Computed values

1. CuGa₄AlO₈ in F4̄3m: r²SCAN+D4 density of states within about 0.4 eV of the Fermi energy 0.484 states/eV per atom
2. RhPtPd₄ in C2/m, (001) surface plane, 8.4-Å-thick slab: r²SCAN+SOC (remark: doubtful: it includes the strain energy of another functional's geometry) surface energy σ 1.78 J m⁻²